First-principles data

a-In–Ga–Zn–O with cation ratio In:Ga:Zn = 2:1:1, In atom (bonded to 5 O; 3.10 Å from the defect) at interstitial H (charge -1; as H on metal; nearest metals Ga at 1.8 Å, In at 2.0 Å, Zn at 2.5 Å, In at 3.1 Å and Ga at 3.2 Å) / HSE06 on r2SCAN geometries (remark: such values missed their lab check, which had only other elements; a learned potential made the glass; usually not the lowest form at this charge; the sign means little, as η is near 1) / nuclear quadrupole interaction constant C_Q(¹¹⁵In): 229 MHz
Sc2RuIn (P4/mmm) / r²SCAN (remark: not checked against measurements) / (ħω_p,a)²: 13.9 eV² / square of the intraband plasma energy along the c axis: 28.4 eV²
hydrogenated amorphous silicon carbonitride (a-SiCN:H, 39 at.% H, Si36N22C28H54 cell), reaction Si-N + HF → Si-F + H-N of one molecule with one Si-N bond, for one typical Si–N bond of length 1.73 Å, Si bound to 1 H and 3 N, departing N bound to 3 Si, Si–N–Si angles of 100° and 131° to this bond / r2SCAN on r2SCAN+rVV10 geometries (remark: barely checked against measurements; the glass is a bond-switching model; probably about 0.2 eV too low, to judge by coupled cluster on molecules; the attacked bond doesn't fully break; a higher saddle may lie on the way) / ETS (vs. free gas + empty glass): 0.97 eV / barrier to reaction from the molecule's energetically most favourable state beside the bond: 1.42 eV
COD overlayer on Pt(111), 1.69 nm² cell, cod: 1,5-cyclooctadiene / optB88-vdW//rev-vdW-DF2 (remark: not checked against measurements) / mean adsorption energy (per adsorbate, negative for favorable adsorption) at a surface density of 0.6 nm⁻²: -2.24 eV / mean adsorption energy (per adsorbate, negative for favorable adsorption) at a surface density of 1.2 nm⁻²: -2.14 eV / mean adsorption energy (per adsorbate, negative for favorable adsorption) at a surface density of 1.8 nm⁻²: -2.09 eV / mean adsorption energy (per adsorbate, negative for favorable adsorption) at a surface density of 3.0 nm⁻²: -2.01 eV
TaSi2 (P6222), Ta randomly substituted for Si, 9% of Si sites, equivalent to 5.8 per 100 total lattice sites, no thermal vibrations, isotropic average / PBEsol + Kubo-Greenwood (remark: not checked against measurements) / residual electrical resistivity: 172 μΩ-cm / specific residual resistivity of the defects ρ0/c: 30 μΩ cm per % of sites
Ru(cymene)(tmm) adsorbed on Ru(0001), cymene: p-cymene, tmm: trimethylenemethane / r2SCAN+rVV10//rev-vdW-DF2 (remark: the same calculation in rev-vdW-DF2 missed its lab check) / adsorbate binding energy (negative = attractive): -2.28 eV / formation energy E_f with respect to solid ruthenium and gaseous CH4 and H2: 13.79 eV
solid Ba(C5Me5)2(thf)2, molecular crystal, space group C2/c, Z = 4 in the primitive cell / PBE0-D4//rev-vdW-DF2 (remark: the same calculation in rev-vdW-DF2 missed its lab check on differences between like compounds) / electronic sublimation energy (no vibrational corrections): 159.6 kJ/mol / enthalpy of sublimation at 298 K, estimated as the static sublimation energy minus 2RT: 154.6 kJ/mol / D4 dispersion correction to the static sublimation energy: 158.0 kJ/mol
amorphous In-Ga-Zn oxide (In:Ga:Zn = 1:1:2), Zn atom (neighbours O at 1.88, 1.92 and 1.97 Å; nearest metal In at 3.00 Å; 2.42 Å from the defect) at an O vacancy (charge +1; the missing O was bonded to 1 In and 2 Zn; nearest metals Zn at 1.9 Å, In at 2.0 Å, Zn at 2.4 Å, Zn at 2.8 Å and In at 3.4 Å) / HSE06 on r2SCAN geometries (remark: a learned potential made the glass; this form is never the stable one in HSE06) / s contribution to the local spin moment in the PAW sphere: 0.005 electrons / p-projected spin density integrated over the atomic PAW sphere: 0.007 electrons / d contribution to the atomic spin moment inside the PAW sphere: 0.006 electrons
gas-phase ion-pair formation e⁻ + MoCpCl(CO) → MoCp(CO)⁺ + Cl⁻ + e⁻ / PBE0-D3(BJ)//ωB97X-D3(BJ) (remark: not checked against measurements) / minimum energy thermochemically required for the reaction at 0 K: 7.38 eV
wurtzite ZnO containing 25 at.% beryllium relative to total cations, (0001) film, εxx = εyy = +3%, single SQS cell (Zn36Be12O48) / r2SCAN+rVV10 / mean Born effective charge of Zn, ⊥ c: 2.07 e / mean c-axis Born effective charge of Zn: 2.13 e / mean Born effective charge of Be, ⊥ c: 1.97 e / mean c-axis Born effective charge of Be: 1.94 e / mean Born effective charge of O, ⊥ c: -2.04 e / mean c-axis Born effective charge of O: -2.08 e
vacuum-separated HfO2 (010) slab containing 6 cation planes and constructed from the non-centrosymmetric orthorhombic structure (space group Pca2_1), bulk P along [001], 1 surface oxygen per face per 26 Å² cell replaced, each by 2 fluorine atoms / r2SCAN+rVV10 (remark: not checked against measurements) / bulk-normalized polar displacement at the slab center (component along the bulk polarization): 107 % / abs. IP polar displacement, cations vs. anions, film center: 0.309 Å / magnitude of the out-of-plane cation–anion polar displacement at the film center: 0.000 Å
CN adsorbed on Ir(111) precovered with 3.9 C per nm², 1.03 nm² cell / rev-vdW-DF2 (remark: the search may have missed a lower arrangement of the layer) / net atoms-in-molecules (AIM) charge of the adsorbate: -0.41 e / change in work function due to adsorption: 0.92 eV / highest-frequency harmonic mode of the adsorbate: 2099 cm^-1
O atom loss from gaseous CrOF to form CrF / ωB97M-V//ωB97X-D3(BJ) (remark: not checked against measurements; unsure, as CCSD(T) disagrees) / bond dissociation energy (BDE) at 0 K: 4.84 eV
H-passivated Si(100)-2×1 surface (one H per dimer atom) relative to amorphous SiO2 with 4.1 OH groups per nm², initial uptake of (1-ethyl-1,4-cyclohexadiene)(ethylbenzene)ruthenium with no inhibitor, p_precursor = 10 Pa / transition-state theory on optB88-vdW//r2SCAN+rVV10 (no better than guessing on published processes) (remark: r2SCAN+rVV10 missed its lab check on sticking probabilities; first steps on ideal surfaces, not a film's selectivity; one patch of a glass that a learned potential made; the reference surface relaxed to a lower form; the slab has a lower form; this approach missed its lab check on selectivity; uptake on H-terminated Si is rough; uptake on SiO2 is rough) / log10 uptake rate ratio (H-terminated Si/SiO2) at 150 °C: -2.2
a-In–Ga–Zn–O with cation ratio In:Ga:Zn = 4:1:1, O atom (bonded to 4 In; 3.47 Å from the defect) at interstitial H (charge +1; as a hydroxyl; nearest metals In at 2.6 Å, In at 2.6 Å, In at 2.7 Å, In at 3.2 Å and In at 3.5 Å) / LAK on r2SCAN geometries (remark: such values missed their lab check; a learned potential made the glass; the structure isn't a minimum in HSE06) / oxygen-17 quadrupolar coupling C_Q: 2.68 MHz
monoclinic P21/c Hf0.5Zr0.5O2 with 9.38% cation-site Co doping and 4.69% of O sites vacant for charge compensation, zero stress, one Zr15Hf14Co3O61 special quasirandom structure (SQS) / LDA (remark: not checked against measurements) / shortest cell edge in the pseudocubic setting: 5.076 Å / intermediate pseudocubic lattice constant: 5.097 Å / largest pseudocubic lattice parameter: 5.238 Å